With r2SCAN+rVV10 with HSE06 band edges, we obtain for Ag₃AsSe₃(11-20) (R3c) covered by In(101) (I4/mmm) (remark: this method failed a lab check: a barrier's change between two metals on one substrate) an electron barrier height of 1.12 eV and a hole barrier height of 0.231 eV.

With r2SCAN+rVV10 with HSE06 band edges, we obtain for ZnS(110) (F-43m) covered by TiSi(001) (Pnma) (remark: this method failed a lab check: a barrier's change between two metals on one substrate) an electron barrier height of 1.33 eV and a hole barrier height of 2.08 eV.

Calculations on Li/Si(100) with r2SCAN with HSE06 band edges yield an electron barrier height of -0.00505 eV and a hole barrier height of 1.12 eV.

Calculations on BeSe(110) (F-43m) covered by Nb₃Sn(110) (Pm-3n) with r2SCAN+rVV10 with HSE06 band edges (remark: this method failed a lab check: a barrier's change between two metals on one substrate) yield an electron barrier height of 1.22 eV and a hole barrier height of 2.11 eV.

Calculations on CdCN₂(11-20) (R-3m) covered by PdCoO₂(01-12) (R-3m) with r2SCAN+rVV10 with HSE06 band edges (remark: this method failed a lab check: a barrier's change between two metals on one substrate) yield an electron barrier height of 2.20 eV and a hole barrier height of 1.40 eV.

Calculations on CaF₂(111) (Fm-3m) covered by LaPt₂(111) (Fd-3m), lattice match 3 with r2SCAN+rVV10 with HSE06 band edges (remark: this method failed a lab check: a barrier's change between two metals on one substrate) yield an electron barrier height of 2.00 eV and a hole barrier height of 7.49 eV.

With r2SCAN+rVV10 with HSE06 band edges, we obtain for B₆P(0001) (R-3m) covered by Zr₂InN(0001) (P6₃/mmc) (remark: this method failed a lab check: a barrier's change between two metals on one substrate) an electron barrier height of 1.04 eV and a hole barrier height of 2.17 eV.

Calculations on Ni(001) bonded to Nb₂O₅(110) (B-type pentoxide structure) with r2SCAN+rVV10 with HSE06 band edges yield an electron barrier height of 0.709 eV.

Calculations on AlSb(111)B (F-43m) covered by Co₂Si(101) (Pnma), lattice match 2 with r2SCAN+rVV10 with HSE06 band edges (remark: this method failed a lab check: a barrier's change between two metals on one substrate) yield an electron barrier height of 1.05 eV and a hole barrier height of 0.499 eV.

Calculations on RuO₂/Ge(110) with r2SCAN with HSE06 band edges (remark: this method failed a lab check: a barrier's change between two nitrides or other such compounds on Si or Ge) yield an electron barrier height of 0.575 eV and a hole barrier height of 0.0780 eV.

Calculations on Ca(111) bonded to SrF₂(111) (fluorite structure) with r2SCAN+rVV10 with HSE06 band edges yield an electron barrier height of 1.15 eV.

With r2SCAN with HSE06 band edges, we obtain for Sr5Si3 on Si(001) an electron barrier height of 0.190 eV and a hole barrier height of 0.929 eV.

With r2SCAN+rVV10 with HSE06 band edges, we obtain for Im-3m Cs(110) on P63mc AlN(11-20) (remark: this method failed a lab check: a barrier's change between two metals on one substrate) an electron barrier height of 1.60 eV and a hole barrier height of 4.05 eV.

Calculations on MgO(100) (Fm-3m) covered by Co(111) (Fm-3m) with r2SCAN+rVV10 with HSE06 band edges (remark: this method failed a lab check: a barrier's change between two metals on one substrate) yield an electron barrier height of 3.71 eV and a hole barrier height of 2.98 eV.

With r2SCAN+rVV10 with HSE06 band edges, we obtain for I-4 Ni3P(100) on Pm-3m SrTiO3(100) (remark: this method failed a lab check: a barrier's change between two metals on one substrate) an electron barrier height of 0.436 eV and a hole barrier height of 2.90 eV.

Calculations on P42/mnm MoO2(100) on P3121 GeO2(10-10), fit 2 with r2SCAN+rVV10 with HSE06 band edges (remark: this method failed a lab check: a barrier's change between two metals on one substrate) yield an electron barrier height of 2.14 eV and a hole barrier height of 3.29 eV.

With r2SCAN+rVV10 with HSE06 band edges, we obtain for Ir(001) on ZrO2(101) (tetragonal zirconia structure) an electron barrier height of 2.35 eV.

Calculations on CdSe(0001)A (P6₃mc) covered by In(101) (I4/mmm) with r2SCAN+rVV10 with HSE06 band edges (remark: this method failed a lab check: a barrier's change between two metals on one substrate) yield an electron barrier height of 0.248 eV and a hole barrier height of 1.21 eV.

With r2SCAN+rVV10 with HSE06 band edges, we obtain for MgO(100) (Fm-3m) covered by Mo(100) (Im-3m) (remark: this method failed a lab check: a barrier's change between two metals on one substrate) an electron barrier height of 2.46 eV and a hole barrier height of 4.24 eV.

Calculations on BiGaO₃(010) (Pcca) covered by MoO₂(010) (P2₁/c) with r2SCAN+rVV10 with HSE06 band edges (remark: this method failed a lab check: a barrier's change between two metals on one substrate) yield an electron barrier height of 2.26 eV and a hole barrier height of 0.680 eV.

Calculations on C49-TiSi2 on GaP(110) with r2SCAN with HSE06 band edges (remark: this method failed a lab check: a barrier's change between two contacts on one III–V crystal; this method failed a lab check: a barrier's change between two nitrides or other such compounds on Si or Ge) yield an electron barrier height of 1.23 eV and a hole barrier height of 1.00 eV.

With r2SCAN+rVV10 with HSE06 band edges, we obtain for Pt(001) bonded to Sr₂TiO₄(001) (K2NiF4 structure) an electron barrier height of 1.09 eV.

Calculations on KF(100) (Fm-3m) covered by TiN(100) (Fm-3m) with r2SCAN+rVV10 with HSE06 band edges (remark: this method failed a lab check: a barrier's change between two metals on one substrate) yield an electron barrier height of 1.66 eV and a hole barrier height of 6.74 eV.

With r2SCAN+rVV10 with HSE06 band edges, we obtain for Pt(001) on ZnO(10−10) (wurtzite structure) an electron barrier height of 0.702 eV. In the lab, Pt on ZnO shows a Schottky barrier for electrons of 0.75 eV (300 K).

With r2SCAN with hybrid band edges, we obtain for amorphous Y0.6Al0.4O1.5 on 4H-SiC (remark: a learned potential made the glass; this method failed a lab check: barrier for electrons) a conduction-band offset ΔE_c (insulator minus the semiconductor) of 0.759 eV.

Calculations on MoO₃(100) (Pnma) covered by TiSi₂(111) (Fddd) with r2SCAN+rVV10 with HSE06 band edges (remark: this method failed a lab check: a barrier's change between two metals on one substrate) yield an electron barrier height of 0.207 eV and a hole barrier height of 3.00 eV.

With r2SCAN+rVV10 with HSE06 band edges, we obtain for Fm-3m Au(100) on P3m1 CuScS2(11-20) (remark: this method failed a lab check: a barrier's change between two metals on one substrate) an electron barrier height of 0.858 eV and a hole barrier height of 0.991 eV.

Calculations on Er₃Si₅/CdS(000-1) with r2SCAN with HSE06 band edges (remark: this method failed a lab check: a barrier's change between two contacts on one III–V crystal; this method failed a lab check: a barrier's change between two nitrides or other such compounds on Si or Ge; 4f levels left out) yield an electron barrier height of -0.145 eV and a hole barrier height of 2.31 eV.

Calculations on Pd/InAs(110) with r2SCAN with HSE06 band edges (remark: this method failed a lab check: a barrier's change between two contacts on one III–V crystal; this method failed a lab check: a barrier's change between two nitrides or other such compounds on Si or Ge) yield an electron barrier height of -0.320 eV and a hole barrier height of 0.570 eV.

Calculations on Fm-3m Pt(111) on Fm-3m Rb2TeCl6(111) with r2SCAN+rVV10 with HSE06 band edges (remark: this method failed a lab check: a barrier's change between two metals on one substrate) yield an electron barrier height of 1.03 eV and a hole barrier height of 2.04 eV.

With r2SCAN+rVV10 with HSE06 band edges, we obtain for Pt(001) bonded to La₂SiO₅(−101) (X1 oxyorthosilicate structure) an electron barrier height of 3.63 eV.

With r2SCAN+rVV10 with HSE06 band edges, we obtain for I4/mmm In(110) on I4/mmm Sr2ZnN2(001) (remark: this method failed a lab check: a barrier's change between two metals on one substrate) an electron barrier height of 0.458 eV and a hole barrier height of 1.16 eV.